DFT results

According to HSE06 on r2SCAN geometries, a Zn atom (neighbours O at 1.90, 1.93, 1.99 and 2.17 Å; nearest metal Zn at 3.04 Å; 4.34 Å from the defect) at an O vacancy (charge +1; the missing O was bonded to 2 Ga and 1 Zn; nearest metals Ga at 1.8 Å, Zn at 2.2 Å, Ga at 2.3 Å, Zn at 3.1 Å and Ga at 3.1 Å) in amorphous InGaZnO_x (In/Ga/Zn molar ratio 1/3/6) (remark: not checked against measurements; a learned potential made the glass; it may ionize in a larger cell; the isotropic part lacks core polarization; this form is never the stable one in HSE06) has an a_iso(⁶⁷Zn) of 14.1 MHz, a smallest-magnitude principal value of the ⁶⁷Zn hyperfine tensor of 13.4 MHz, an intermediate-magnitude principal value of the ⁶⁷Zn hyperfine tensor of 13.8 MHz and a largest-magnitude ⁶⁷Zn A-tensor principal component of 15.2 MHz.
At the G0W0 from r2SCAN + r2SCAN+rVV10 relaxation energies level, hydrogen on the selenium site (H_Se) in monoclinic arsenic triselenide (site 4e (2 × As, mean bond length 2.41 Å)) (remark: a charge may not be stable; not converged with the cell's size; not checked against measurements) shows a (0/-1) charge transition level above the VBM of 1.14 eV.